DFT results

Task: estimate the HSE06 hybrid DFT result for the (110) surface of TaCo2Ga (space group Fm-3m) (6.2 Å film) (remark: doubtful: it includes the strain energy of another functional's geometry).
Answer: surface formation energy 2.66 J m-2

Task: estimate the r2SCAN meta-GGA result for the (110) surface of Ta2CN (space group Cmc21) (4.1 Å film).
Answer: surface formation energy 2.81 J m-2

Q: What does HISS+SOC give for Au2SnBi (100) (space group Pmmn) (slab thickness = 11.0 Å) (remark: doubtful: it includes the strain energy of another functional's geometry)?
A: The surface formation energy is 0.61 J m-2.

Task: estimate the HSE06 hybrid DFT result for Zr5MnSb2 (100) (space group I4/mcm) (slab thickness = 11.0 Å) (remark: doubtful: it includes the strain energy of another functional's geometry).
Answer: surface formation energy 1.49 J m-2

Task: estimate the PET-MAD-S 1.6 (machine-learned potential) result for BiF2Cl (001) (space group Cmcm) (slab thickness = 14.3 Å).
Answer: surface formation energy 0.35 J m-2

Q: What does DFT (PBEsol) give for NbCoP (10-10) (space group P-62m) (slab thickness = 5.2 Å)?
A: The surface formation energy is 2.90 J m-2.

Task: estimate the HSEsol result for Zr5Zn (110) (space group P4/mmm) (slab thickness = 6.7 Å) (remark: doubtful: it includes the strain energy of another functional's geometry).
Answer: surface formation energy 1.68 J m-2

Task: estimate the DFT-LDA result for the (11-20) surface of AlB2-type CrB2 (space group P6/mmm) (7.4 Å film) (remark: doubtful: it includes the strain energy of another functional's geometry).
Answer: surface formation energy 3.13 J m-2

Q: What does HSE06 hybrid DFT give for SrLaAu3 (010) (space group Cmcm) (slab thickness = 14.3 Å) (remark: doubtful: it includes the strain energy of another functional's geometry)?
A: The surface formation energy is 0.71 J m-2.

Q: What does r2SCAN+SOC give for In5Bi (10-10) (space group R32) (slab thickness = 9.9 Å) (remark: doubtful: it includes the strain energy of another functional's geometry)?
A: The surface formation energy is 0.27 J m-2.

Q: What does DFT (PBEsol) give for Sc2SbS (11-20) (space group R-3m) (slab thickness = 9.5 Å)?
A: The surface formation energy is 1.04 J m-2.

Task: estimate the DFT (PBEsol) result for Fe5Pt2PdNi2 (110) (space group P4/mmm) (slab thickness = 3.7 Å).
Answer: surface formation energy 2.42 J m-2

Q: What does MEAM (force field) give for TiNi4Al5 (101) (space group P4/mmm) (slab thickness = 11.2 Å)?
A: The surface formation energy is 2.07 J m-2.

Q: What does DFT-LDA give for SrCd2Ge2 (100) (space group I4/mmm) (slab thickness = 8.9 Å) (remark: doubtful: it includes the strain energy of another functional's geometry)?
A: The surface formation energy is 0.82 J m-2.

Task: estimate the vdW-DF2 result for the (110) surface of La2AsTe (space group P4/mmm) (6.3 Å film) (remark: doubtful: it includes the strain energy of another functional's geometry).
Answer: surface formation energy 0.47 J m-2

Q: What does MS-PBEl give for Li5ReN4 (010) (space group Pmmn) (slab thickness = 13.4 Å) (remark: doubtful: it includes the strain energy of another functional's geometry)?
A: The surface formation energy is 0.89 J m-2.

Task: estimate the DFT-LDA result for In3Ga2P2Sb3 (11-20) (space group R3m) (slab thickness = 6.5 Å) (remark: doubtful: it includes the strain energy of another functional's geometry).
Answer: surface formation energy 0.60 J m-2

Task: estimate the PET-MAD-S 1.6 (machine-learned potential) result for RuGeSi (001) (space group P4/nmm) (slab thickness = 10.7 Å).
Answer: surface formation energy 0.99 J m-2

Q: What does DFT (PBEsol) give for GeSiO4 (010) (space group Cmmm) (slab thickness = 9.2 Å)?
A: The surface formation energy is 1.24 J m-2.

Task: estimate the r2SCAN meta-GGA result for the (100) surface of Co3Pd (space group I4/mmm) (7.2 Å film).
Answer: surface formation energy 2.14 J m-2

Task: estimate the LAK result for ScAgSe2 (10-10) (space group P-3m1) (slab thickness = 10.0 Å) (remark: doubtful: it includes the strain energy of another functional's geometry).
Answer: surface formation energy 0.55 J m-2

Q: What does r2SCAN meta-GGA give for MgZn4Se4Te (100) (space group Imm2) (slab thickness = 8.2 Å)?
A: The surface formation energy is 0.40 J m-2.

Q: What does GAM give for Ti4IrAu (101) (space group P4/mmm) (slab thickness = 11.6 Å) (remark: doubtful: it includes the strain energy of another functional's geometry)?
A: The surface formation energy is 2.41 J m-2.

Task: estimate the r2SCAN+SOC result for V5Mo4Rh (110) (space group P4/mmm) (slab thickness = 8.6 Å) (remark: doubtful: it includes the strain energy of another functional's geometry).
Answer: surface formation energy 2.76 J m-2